Au4C6Se3S3 in P1 / SOGGA (remark: doubtful: it includes the strain energy of another functional's geometry) / energy of mixing ΔE_mix (reference states: Au2C3S3 and Au2C3Se3, both in space group P-1): 2.022 meV atom⁻¹
Au2C3SeS2 in P-1 / r²SCAN (remark: doubtful: it includes the strain energy of another functional's geometry) / energy of mixing ΔE_mix (reference states: Au2C3S3 and Au2C3Se3, both in space group P-1): 0.685 meV atom⁻¹
Au4C6Se5S in P1 / PET-OMAD-S (machine-learned potential) (remark: doubtful: the cell and its end members may not have kept one structure) / energy of mixing ΔE_mix (reference states: Au2C3S3 and Au2C3Se3, both in space group P-1): -0.009 meV atom⁻¹